DFT (LDA) gives NbWSi2 (Pmmm) (at 3 GPa) a volume per atom of 14.4 Å^3/atom. SevenNet-0 (machine-learned potential) gives WMoO6 (P4mm) a volume per atom of 14.5 Å^3/atom. DFT-PBE predicts that Rh3Cu3Al2 (R-3m) has a volume per atom of 13.6 Å^3/atom. DFT-PBEsol gives HTaO3 (R-3c) a volume per atom of 8.9 Å^3/atom.